Calculated properties

Compound	Space group	Method	Unsigned on-site spin magnetic moment (Co, w/ SOC) [μ_B]
SrCoIrAs2	I-4m2	DFT (r2SCAN)	1.37